Simulation summary

Compound  Case  Method  Remark  net Ir loading per cycle at T = 400 °C [atoms/nm²]
Ir-on-Ir(111) thermal ALD recipe with the pulse order Ir(C5H4C2H5)(CO)2 → O₂  doses: 10 Pa for 2 s then 100 Pa for 10 s, with 5 s purges  a mean-field microkinetic model on optB88-vdW//rev-vdW-DF2 (worse than guessing on published processes)  this model missed its lab check; the precursor already loosens a ligand as it lands; the model has no sink for the precursor's carbon, so any that stays limits growth; unlimited, CVD-like growth from an endless supply of gas, with solid C favoured; the outcome rests on a by-product's vapour pressure, which is very unsure  300